Calculated properties

Q: What does DFT (r2SCAN) give for V₇Al (R3̄m)?
A: The enthalpy of formation is -0.08 eV per atom.

Q: What does DFT (r2SCAN) give for Pd₆GaSn₂ (P6̄2m)?
A: The average interband ε₂ between 800 and 2500 nm is 12.

Q: What does DFT (r2SCAN) give for YScP₂ (R3̄m)?
A: The ε″ (interband, 3 eV) is 10 and the ε″ (interband, 5 eV) is 8.4.

Task: estimate the DFT (r2SCAN) result for Sc₃CuSi₂ (Pnma).
Answer: resistivity–mean free path product along the worst axis 36.0 ×10⁻¹⁶ Ω m²

Task: estimate the DFT (r2SCAN) result for IrCuZn₂ (Pmmn).
Answer: calculated energy band gap 0.00 eV

Task: estimate the r2SCAN+rVV10 result for ordered K₂.₅Li₀.₅As (P6₃/mmc) (remark: elastically unstable).
Answer: 11 component of the elastic stiffness tensor in Voigt notation 31.7 GPa, 12 component of the elastic stiffness tensor in Voigt notation 15.0 GPa, 13 component of the elastic stiffness tensor in Voigt notation 3.2 GPa, 33 component of the elastic stiffness tensor in Voigt notation 41.9 GPa and 44 component of the elastic stiffness tensor in Voigt notation -0.8 GPa

Task: estimate the DFT (r2SCAN) result for PbU₂S₅ (P2₁/c).
Answer: average Bader volume of Pb 24.0 Å3, average Bader volume of U 19.1 Å3 and average Bader volume of S 24.8 Å3

Q: What does DFT (r2SCAN) give for Cs₂LiCuF₆ (P3̄m1)?
A: The electron density-of-states effective mass is 26 mₑ, the 300 K effective density of conduction-band states NC is 3.3e+21 cm^-3, the energy of the next same-spin conduction band above the lowest conduction band is 0.00 eV, the mh* is 35 mₑ, the hole DOS effective mass is 20 mₑ and the Nv at 300 K is 2.2e+21 cm^-3.

In experiments on P2O5 (amorphous), the bulk modulus is 24.8 GPa (293 K).
Task: estimate the DFT (r2SCAN) result for o-phosphoric anhydride.
Answer: linear pressure coefficient of Eg 53.1 meV/GPa, calculated hydrostatic deformation potential of the gap (dE_g/dlnV) -1.73 eV, calculated direct-gap volume deformation potential aV -1.73 eV and bulk modulus (K) 32.5 GPa

Q: What does DFT (r2SCAN) give for La6Ir4Ag (Cmcm)?
A: The La–Ir nearest-neighbor distance is 2.72 Å and the La–Ag nearest-neighbor distance is 3.24 Å.

Task: estimate the DFT (r2SCAN) result for Zr₃ZnN (Pm3̄m).
Answer: σ_abs/V for a small spherical nanoparticle in water at λ = 400–700 nm 11 μm²/μm³ and σ_abs/V for a small spherical nanoparticle in water at λ = 700–1350 nm 5.1 μm²/μm³

Task: estimate the r2SCAN+rVV10 result for InGaCl₃ (P2₁/c).
Answer: calculated energy band gap 3.43 eV

Task: estimate the DFT (r2SCAN) result for Ru2Si (Pnma).
Answer: density of states at the Fermi level 0.73 per eV per atom

Q: What does DFT (r2SCAN) give for Eu₂RhH₇ (C2/c)?
A: The Vzz at the Rh nucleus is 2.37 ×10²¹ V/m² and the ηQ(Rh) is 0.54.

Q: What does DFT (r2SCAN) give for CaCuAu₃ (I4mm)?
A: The free-carrier plasma frequency is 4.75 eV, the Fermi velocity vF (rms) is 6.42 ×10⁵ m/s, the product of resistivity and mean free path is 16.7 ×10⁻¹⁶ Ω m², the lowest free-carrier plasma energy is 4.45 eV, the maximum plasma frequency is 4.90 eV and the ρ × λ (best axis) is 16.5 ×10⁻¹⁶ Ω m².

Q: What does r2SCAN+U+rVV10 give for TlMnInBr₄ (P2₁/m)?
A: The Mn–Br nearest-neighbor distance is 2.48 Å, the In–Br nearest-neighbor distance is 3.23 Å and the Tl–Br nearest-neighbor distance is 3.27 Å.